* a-In–Ga–Zn–O with cation ratio In:Ga:Zn = 1:1:4, O vacancy (charge +1; the missing O was bonded to 1 Ga and 2 Zn; nearest metals Ga at 1.8 Å, Zn at 2.0 Å, Zn at 2.3 Å, Zn at 3.1 Å and Zn at 3.1 Å): HSE06 on r2SCAN geometries (remark: not checked against measurements; a learned potential made the glass; this form is never the stable one in HSE06) square root of the second central moment of the full EPR spectrum due to In, Ga and H hyperfine interactions 82.3 mT, rms width of the whole ESR spectrum from In, Ga and H hyperfine coupling with the dominant nucleus omitted 12.7 mT, normalized participation ratio of the spin density (~160-atom cell) 0.037
* Pca21-phase HfO2 with tin on 6.25% of its cation sites and charge-uncompensated vacancies on 3.12% of its O sites, stress-free, Hf30Sn2O62 SQS supercell, one configuration: GGA-PBEsol (remark: not checked against measurements) unit-cell dimension a 5.248 Å, b-axis lattice constant 5.004 Å, unit-cell dimension along the c axis 5.063 Å
* densified non-crystalline SiO2, one NH3 molecule, at the bottleneck of one simulation cell, within a ring of 8 Si and 8 O, centered 1.74 Å from the nearest atom of the unperturbed glass, shortest contact H···O 1.82 Å: r2SCAN on r2SCAN+rVV10 geometries (remark: not checked against measurements; the glass is a bond-switching model; one of the path's saddles is unconfirmed, so the barrier may be too low; a lower path may be missing) overall permeation barrier along the optimal minimum-energy path (MEP) through the glass, referenced to the isolated gas species 1.21 eV, activation energy for diffusion, from the most stable site to the top of the easiest path through the glass 1.56 eV
* one Sn atom on free-standing pristine monolayer 1T-HfSe2, where it lands: r2SCAN+rVV10 (remark: this method missed its lab check) out-of-plane distance from the centre plane of the sheet 3.27 Å
* InGaZnO4 (amorphous, quench rate = 3 K/ps), O atom (bonded to 1 In and 2 Ga; 3.56 Å from the defect) at an O vacancy holding one H (charge -1; as H on metal; the missing O was bonded to 1 In, 1 Ga and 2 Zn; nearest metals Zn at 1.6 Å, Zn at 1.9 Å, Ga at 2.2 Å, In at 2.6 Å and Ga at 3.0 Å): r²SCAN (remark: such values missed their lab check; a learned potential made the glass; metals trap two of the electrons, and in HSE06 such forms are almost never as stable as charge +1; the sign means little, as η is near 1) nuclear quadrupole coupling constant C_Q of ¹⁷O 2.36 MHz, asymmetry parameter η of the electric field gradient tensor 0.99
* rhombohedral InGaZnO4 (R3m) with Ge substituting for 25% of the Ga (3.1×10²¹ dopants per cm³), crystalline, separate Ga and Zn layers, periodic dopants (q = 0), undoped r2SCAN cell, w/o SOC: TASK on r2SCAN geometries (remark: not checked against measurements) Fermi energy measured from the bottom of the conduction band in the dopant-free host with as many added electrons and a uniform neutralizing background 1.933 eV
* AlMe2(OiPr) adsorbed on Si(100)-(2×1), with one Cl on each dimer atom, non-dissociative adsorption, θ = 0.85 nm⁻²: rev-vdW-DF2//r2SCAN+rVV10 (remark: not checked against measurements; counts from the monomer, though the vapour can be largely dimers; at best metastable, as a reacted form is lower in r2SCAN+rVV10) energy of adsorption, negative when adsorption is favorable -0.42 eV
* the reaction HCOOH* → CHOH* + O* on Ru(0001) precovered with 5.9 CO per nm², 1.02 nm² cell: harmonic transition-state theory on RPBE//rev-vdW-DF2 (remark: any barrier to entering the layer is left out) log10 of the reactive sticking probability at 300 °C, assuming no blocking by the layer -15.8